Simulation summary

compound & symmetry & theory & remark & onset of direct absorption at 1 per μm [eV] & theoretical onset above band gap [eV] & onset of direct absorption at 10 per μm [eV] & direct absorption at 589 nm [per μm] & efficiency of an ideal solar cell 0.5 μm thick by direct absorption [%] \\
\hline
Pm₂MgTiO₆ & P2₁/c & r²SCAN shifted to the HSE06 gap & 4f levels left out & 5.17 & 0.14 & 5.31 & 0.00 & 0.0 \\